Calculated properties

[r²SCAN] Pd4Pt2Au3 [C2/m]: platinum electric field gradient (V_zz) = -2.74 ×10²¹ V/m², asymmetry parameter of the electric field gradient at Pt = 0.34
[r2SCAN+rVV10] Mg2MnTe3 [Cc, monoclinic]: rms displacement u_rms of Mg along [100] at T = 298 K = 0.144 Å, square root of the b-axis mean-square displacement of Mg at 298 K = 0.143 Å, rms displacement of Mg along c at 298 K = 0.144 Å, rms displacement u_rms of Mn along [100] at T = 298 K = 0.140 Å, square root of the b-axis mean-square displacement of Mn at 298 K = 0.139 Å, rms displacement of Mn along c at 298 K = 0.141 Å
[r2SCAN+rVV10 with HSE06 band edges] monolayer WSe2 stacked on monolayer BiTeI (remark: unreliable, as it has next to no gap; this method failed a lab check: barrier for holes): valence band offset (bottom layer relative to the top layer) = -1.037 eV
[r2SCAN+U] MnPdIrO6 [P-31c]: DOS at E_F with SOC = 0.15 per eV per atom
[G0W0 from PBE] CaV2O6 [C2/m, monoclinic], structure relaxed at the r²SCAN level: computed E_g (direct) = 4.94 eV
[r2SCAN with HSE06 band edges] clinoenstatite-type MgGeO3, Fe dopant on a Mg site, 4e site, x = 0, y = 0.09, z = 0.25, in the growth limit that most favours the defect: ΔE_f(q = 0) with the Fermi energy at the VBM = 0.42 eV
[r²SCAN] LiMgIrO4 [Imma, orthorhombic], 193Ir Mössbauer spectroscopy: Ir quadrupole splitting = -0.84 mm/s, iridium electric field gradient (V_zz) = -5.20 ×10²¹ V/m², asymmetry parameter of the electric field gradient at Ir = 0.56
[r2SCAN+rVV10] CdS [R3m, rhombohedral]: rms displacement of Cd along c at 298 K = 0.145 Å, rms displacement of Cd perpendicular to c at 298 K = 0.136 Å, rms displacement of S along c at 298 K = 0.129 Å, rms displacement of S perpendicular to c at 298 K = 0.123 Å
[r2SCAN+rVV10] Fm-3m TaN(100) on F-43m BAs(100) (remark: this method failed a lab check: work of separation): work per unit area to separate the interface into two free surfaces = 2.14 J/m²
[r²SCAN] CaCoIrP2 [I-4m2, tetragonal]: iridium electric field gradient (V_zz) = 0.61 ×10²¹ V/m², asymmetry parameter of the electric field gradient at Ir = 0.35, modulus of the iridium nuclear quadrupole coupling e²Qq/h = 12.0 MHz, highest Ir NQR frequency = 6.14 MHz
[r²SCAN] Rh2Al8Ge [C2/m, monoclinic]: elastic stiffness constant C15 = 0.2 GPa
[r2SCAN with HSE06 band edges] Dy2OS2 [Pnma, orthorhombic], O-on-S antisite, 4c site (0.4, 0.25, 0.01), most favorable growth conditions for this defect: ΔE_f(q = +1) with the Fermi energy at the VBM = 1.01 eV, ΔE_f(q = 0) with the Fermi energy at the VBM = 1.24 eV
[HSE06 + SOC] Ca4BiSbS [I4mm, tetragonal]: S (undoped, 600 K) = 15 μV/K, S (undoped, 900 K) = 3 μV/K
[r2SCAN with HSE06 band edges] Ba2WO3F4 [Cc, monoclinic], W self-interstitial (remark: further charges may be stable): (6+/5+) defect level above the top of the valence band = 2.00 eV, (6+/5+) defect level below the bottom of the conduction band = 3.30 eV, (5+/4+) defect level above the top of the valence band = 3.00 eV, (5+/4+) defect level below the bottom of the conduction band = 2.30 eV, (4+/3+) defect level above the top of the valence band = 3.32 eV, (4+/3+) defect level below the bottom of the conduction band = 1.97 eV
[DD-RSH-CAM] In3AlSb4 [I-42m, tetragonal], interstitial H: (+/−) defect level above the top of the valence band = 0.48 eV, (+/−) defect level below the bottom of the conduction band = 0.43 eV
[r²SCAN] SrZnSi2 [Cmcm, orthorhombic]: elastic stiffness constant C44 = 58.1 GPa
[HSE06] monoclinic ZrO2 [P21/c, monoclinic], Sr dopant on a Zr site complexed with a N dopant on an O site (remark: shallow levels aren't counted): lower limit of the stable charge-state range = -3 e
[r2SCAN+rVV10] cubic InP(100)/cubic Si(100): potential step due to the interface dipole = 0.15 eV
[r2SCAN + SOC] SrFeO3 [C2221, orthorhombic]: MAE per unit volume = 0.056 MJ/m³, magnetocrystalline energy = 0.021 meV per magnetic atom
[r2SCAN+U shifted to the HSE06 gap] TiTa2O6 [P42/mnm, tetragonal]: direct-transition absorption coefficient α(589 nm) = 26 per μm, limiting efficiency of a 0.5-micrometre-thick solar cell based on the direct absorption spectrum = 30.8 %
[r2SCAN+rVV10] YAuS2 [C2/c], 197Au Mössbauer spectrum: Au quadrupole splitting = -5.12 mm/s, gold electric field gradient (V_zz) = -48.2 ×10²¹ V/m², asymmetry parameter of the electric field gradient at Au = 0.11
[r²SCAN] CaLa2MgIr [P4/mmm], 193Ir Mössbauer spectrum: Ir quadrupole splitting = -8.16 mm/s, iridium electric field gradient (V_zz) = -52.9 ×10²¹ V/m², asymmetry parameter of the electric field gradient at Ir = 0.00
[HSE06 + SOC] LaAsS [Pnma]: intrinsic S_bb(300 K) = -45 μV/K, intrinsic S_bb(600 K) = -51 μV/K, intrinsic S_bb(900 K) = -50 μV/K
[r2SCAN with HSE06 band edges] Bi2O3 [P21/c, monoclinic], Bi self-interstitial (remark: further charges may be stable): zero-phonon line for hole capture in charge state +1 = 1.70 eV, Franck-Condon shift d_FC for capture of a hole by a center of charge +1 = 0.68 eV, ⟨ħω⟩ (h⁺ capture, initial q = +1) = 37 meV, lower-bound Huang-Rhys factor for capture of a hole by the defect with charge +1 = 18.5, classical hole capture barrier (q = +1) = 0.37 eV, luminescence band maximum for radiative capture of a hole by the defect with charge +1 = 1.01 eV
[r²SCAN] scheelite-type NaTcO4, temperature: 300 K: phonon frequency below which 50% of the heat is carried for a grain size of 100 nm = 73 cm^-1, phonon frequency below which 90% of the heat is carried for a grain size of 100 nm = 909 cm^-1
[r²SCAN] Ba3MgTaNbO9 [P3m1, trigonal]: m*_pol (electron) = 2.0 mₑ
[r2SCAN+rVV10] MgF2(100) with an In(101) overlayer: equilibrium interfacial distance d_0 = 2.88 Å
[HSE06 + SOC] BPSe4 [I-4]: S (undoped, 900 K) = 198 μV/K
[r²SCAN] BaNbVO6 [P3, trigonal]: hole polaron effective mass = 6.7 mₑ
[r2SCAN+rVV10] Tl6MoBr12 [P-1, triclinic]: molybdenum electric field gradient (V_zz) = 8.34 ×10²¹ V/m², asymmetry parameter of the electric field gradient at Mo = 0.74, modulus of the molybdenum nuclear quadrupole coupling e²Qq/h = 4.44 MHz, highest Mo NQR frequency = 1.23 MHz
[r²SCAN] SmCoC2 [Amm2, orthorhombic]: energy above hull (E_hull) = 16 meV atom⁻¹
[r2SCAN + SOC] W2Co9Ni [P4/mmm, tetragonal]: m_L(W) with spins along the c direction = 0.019 μ_B, orbital magnetic moment of tungsten with spins along the a axis = 0.005 μ_B